Computed values

Within r2SCAN, cadmium selenide(100) in Pmmn, No. 59 (10.8 Å film) is found to have a calculated bandgap energy of 1.8 eV. When bulk CdSe (phase not stated) is measured, the band gap is 1.74 eV (direct, approximate).
Within HSE06, Cr1 Ir1 Ni1(010) in P21/m, No. 11 (4.2 Å film) is found to have a calculated bandgap energy of 0.0 eV.
Within r2SCAN, Mo2 Ta1 W1(010) in Immm, No. 71 (9.0 Å film) is found to have a calculated bandgap energy of 0.0 eV.
A slab model of the (001) surface of Mo1 Ru6 (about 12 Å thick ({210} on the underlying cubic axes)) was studied in HISS, where its calculated bandgap energy equals 0.0 eV.
Within PBEsol, HgGeS in P3m1 is found to have a calculated bandgap energy of 0.3 eV.
Hf1 P6 Y5(010) in C2/m, No. 12 (11.7 Å film) was studied in HSE06, where its calculated bandgap energy equals 0.0 eV.
Within HSEsol, the (001) surface of ZnO in Pnma (13.0 Å film) is found to have a calculated bandgap energy of 2.4 eV. As measured, bulk ZnO (P63mc) has a band gap of 3.2 eV (bulk).
Au1 K1 S3(001) in C2/c, No. 15 (6.9 Å film) was studied in r2SCAN, where its calculated bandgap energy equals 2.1 eV.
The (110) surface of Ta8Sn in I4/mmm (6.9 Å film) was studied in LDA, where its calculated bandgap energy equals 0.0 eV.
Ni4 Pd5(001) in Immm, No. 71 (10.8 Å film) was studied in PBEsol, where its calculated bandgap energy equals 0.0 eV.
A (10-10) film of Y6MnSn2 (about 14 Å thick (on the ordered crystal's own axes)) was studied in HSE12, where its calculated bandgap energy equals 0.0 eV.
The (110) surface of Au2AgZn in P4/mmm (6.3 Å film) was studied in HSE06, where its calculated bandgap energy equals 0.0 eV.
Within HSE06, Co2 Si2 Y1(100) in I4/mmm, No. 139 (5.7 Å film) is found to have a calculated bandgap energy of 0.0 eV.
Within PBEsol, ordered Mg0.2Cd0.8O(001) in I4/m, No. 87 (4.6 Å film) is found to have a calculated bandgap energy of 0.5 eV.
Within HSE06, Au3 Ni1 Pd2 Sn6(110) in C2/m, No. 12 (8.1 Å film) is found to have a calculated bandgap energy of 0.0 eV.
A sheet of Zr2TaSnSe8 in Pm (2 layers) was studied in r²SCAN+D3(BJ), where its calculated bandgap energy equals 0.0 eV.
Within r²SCAN+rVV10, Al2 Cu1 Ni1 in R3m, No. 160 is found to have a calculated bandgap energy of 0.0 eV.
F3 In1 Tl1(110) in C2/m, No. 12 (12.5 Å film) was studied in HSE06, where its calculated bandgap energy equals 3.5 eV.
Ba1 Hg1 K1 Sb1(110) in F-43m, No. 216 (5.8 Å film) was studied in N12-SX, where its calculated bandgap energy equals 1.4 eV.
Within BLYP, the (10-11) surface of LaV6Sn6 in P6/mmm (4.2 Å film) is found to have a calculated bandgap energy of 0.0 eV.
LaLuCu2O6 in R32 was studied in WC, where its calculated bandgap energy equals 0.0 eV.
Ag1 Al1 Zr2 in I4/mmm, No. 139 was studied in mBEEF, where its calculated bandgap energy equals 0.0 eV.
Within HSE06, Sc8Te9Se3 in Pm is found to have a calculated bandgap energy of 0.7 eV.
Within r2SCAN, Ag1 Au1 Sc1(110) in I4mm, No. 107 (7.4 Å film) is found to have a calculated bandgap energy of 0.0 eV.
Al3 Pt2 Sr2(001) in C2/m, No. 12 (6.5 Å film) was studied in HSE06, where its calculated bandgap energy equals 0.0 eV.
Ag5Cu3 in R-3m was studied in LDA, where its calculated bandgap energy equals 0.0 eV.
Within N12, Ag1 In1 Mg1 S1 Se2 in Cm, No. 8 is found to have a calculated bandgap energy of 0.3 eV.
Ag2 La1 Zn1(11-20) in R-3m, No. 166 (6.9 Å film) was studied in HSE06, where its calculated bandgap energy equals 0.0 eV.
Within LDA, Cu1 Ga1 Hf1 Pd1 in F-43m, No. 216 is found to have a calculated bandgap energy of 0.0 eV.
Within MGGAC, Al4 In1 P1 Sb4(100) in I-4, No. 82 (4.8 Å film) (remark: doubtful: so small a gap may close between the k-points) is found to have a calculated bandgap energy of 0.0 eV.
Within HSEsol, Co2 La3 Lu1 Sn5 in Cm, No. 8 is found to have a calculated bandgap energy of 0.0 eV.
Within HSE06, the (001) surface of TaIrO4 in C2/m (12.7 Å film) is found to have a calculated bandgap energy of 1.8 eV.